Computed values

CdMgSSe (No. 156); DD-PBE0; calculated band gap 2.6 eV
TiAs2O6Cl2 (No. 147); HSE06+D3(BJ); frequency of the lowest Γ-point optical mode (negative values denote imaginary frequencies) 74.76 cm⁻¹
CaSnO3 (Cmcm); GGA-PBEsol; ε(0) 14; vs experiment: CaSnO3 (Pnma): static permittivity = 14 (ceramic)
Cu2TiCaGe (No. 119); GGA-PBEsol; frequency of the lowest Γ-point optical mode (negative values denote imaginary frequencies) 130.2 cm⁻¹; ab-plane electron-phonon resistivity at 300 K 40.06 micro-ohm cm; c-axis electron-phonon resistivity at 300 K 192.8 micro-ohm cm; electron-phonon mass enhancement parameter λ 0.276; 300 K electron mean free path 4.675 nm
InIr7 (No. 225); DFT-LDA; Poisson's ratio νH in the Hill approximation 0.273; aggregate compressional wave velocity VP 5.361 km s⁻¹; S-wave velocity of the polycrystalline material 2.995 km s⁻¹; Debye temperature ΘD from the average sound velocity 407.5 K
InGaS2 (P21/m), +2.4% biaxial strain in the (010) plane; MACE-MPA-0 (machine-learned potential) (remark: without LO-TO splitting); highest Γ-point phonon frequency 375 cm⁻¹
zinc-blende mercuric sulfide, -0.5% [001] uniaxial strain; optPBE-vdW; frequency of the lowest Γ-point optical mode (negative values denote imaginary frequencies) 149.4 cm⁻¹
SnGa2Rh2 (No. 164); r²SCAN; formation energy from the elements -0.5 eV per atom
Mg2Si2P3As (No. 5); PET-OMat-S (machine-learned potential); bulk modulus B0 67 GPa
AgTi (No. 51), biaxial ε∥ = -1.2%, (010) plane; r²SCAN; magnetic moment per atom 0.6 μB per atom
LaAuOS (Cmme); GGA-PBEsol (remark: without LO-TO splitting); highest Γ-point phonon frequency 443 cm⁻¹
strontium peroxide (No. 71), at 10 GPa; HSE; cell parameter a 4.133 Å; b 4.217 Å; lattice parameter c 4.771 Å; density 4.777 g cm⁻³; mean distance to the closest neighbouring atom 1.804 Å; shortest Sr–neighbor distance in the first coordination shell 2.483 Å; vs experiment: SrO2 (tetragonal, I4/mmm) at ambient pressure: density = 4.71 g/cm³ (X-ray density)
Zn2Fe2OS3 (No. 21); PET-OMat-S (machine-learned potential); V/N 16 Å³/atom
GaInNAs (No. 6); r²SCAN; V/N 19 Å³/atom
Cs4H4TeSSe2 (Cm); optB88-vdW (remark: doubtful: it relaxed to a cell whose proportions differ from the given one's by over 8%); V/N 34 Å³/atom
Cu2ZrGe (No. 194); HSE; calculated band gap 0.0 eV